{"compound": "amorphous SiO2 with 4.1 Si-CH3 per nm²", "system": "bis(ethylbenzene)molybdenum adsorbed, 1.45 nm² cell", "method": "rev-vdW-DF2//r2SCAN+rVV10", "remark": "not checked against measurements; one patch of a glass that a learned potential made; the slab may have a lower form", "molecular adsorption energy (negative if bound) [eV]": -0.64}
{"compound": "amorphous HfO2 with 6.7 OH per nm²", "system": "trimethylindium adsorbed on a full inhibitor layer of (dimethylamino)trimethylsilane (bound by SiMe3(NMe2) + H* → SiC3H9* + C2H7N; 2.5 per nm²), less one molecule per cell,, 1.19 nm² cell", "method": "HSE06-D3(BJ)//r2SCAN+rVV10", "remark": "not checked against measurements; one patch of a glass that a learned potential made", "molecular adsorption energy (negative if bound) [eV]": -1.36}
{"compound": "Ru(0001), with a quarter layer of O in hcp hollows (2×2)", "system": "MoO2Cl2 adsorbed on a full inhibitor layer of (dimethylamino)trimethylsilane (bound by SiMe3(NMe2) → SiC3H9* + C2H6N*; 1.1 per nm²), 1.76 nm² cell", "method": "rev-vdW-DF2//r2SCAN+rVV10", "remark": "not checked against measurements; its electronic state is in doubt; the inhibitors move aside, over an unknown barrier", "molecular adsorption energy (negative if bound) [eV]": -1.27}
{"compound": "clean TiN (100) facet", "system": "Mo(CO)6 adsorbed on a full inhibitor layer of diethyl sulfide (bound by Et2S → C2H5S* + C2H5*; 2.2 per nm²), less one molecule per cell,, 1.78 nm² supercell", "method": "rev-vdW-DF2//r2SCAN+rVV10", "remark": "not checked against measurements; the inhibitors move aside, over an unknown barrier", "molecular adsorption energy (negative if bound) [eV]": -0.78}